DD-r²SCAN gives a Sn–N defect pair (Sn$_{\mathrm{Ga}}$–N$_{\mathrm{O}}$) in monoclinic Ga$_{2}$O$_{3}$ (ground-state configuration in each charge state) (remark: the pair may not be bound; not checked against measurements) a (+2/+1) double donor level above the valence band of 1.53 eV, a pressure coefficient of the (+2/+1) transition level relative to the valence band maximum of -10 meV/GPa and a d(E$_{C}$ − E$_{T}$)/dp, +2/+1 level of 55 meV/GPa.

r²SCAN predicts that a S–Mn defect pair (S$_{\mathrm{N}}$–Mn$_{\mathrm{Ga}}$) in GaN (total spin moment of 3 μB in the +2 charge state and 4 μB in the +1 charge state) (remark: the pair isn't bound at some charges; this method missed its lab check) has a (+2/+1) double donor level above the valence band of 0.25 eV and a (+2/+1) double donor level below the conduction band of 2.12 eV.

HSE gives substitutional Ti (Ti$_{\mathrm{Si}}$) in Si (remark: less sure for a partly filled d or f shell; this method missed its lab check) an acceptor ionization energy (0/−1) of 0.97 eV and a (0/−1) acceptor level below the conduction band of 0.17 eV. Experiment gives Si (Fd-3m) a defect level above the valence band of 0.26 eV (for Ti, acceptor) and a defect level below the conduction band of 0.09 eV (single crystal, for Ti, acceptor, -/0, DLTS).

DD-r²SCAN predicts that an interstitial H atom (H$_{\mathrm{i}}$) in h-BN (total spin moment of 0 μB in the +1 charge state and 1 μB in the 0 charge state) (remark: one charge is never the lowest (negative U)) has a (+1/0) donor level above the valence band of 4.20 eV and a donor ionization energy (+1/0) of 2.53 eV.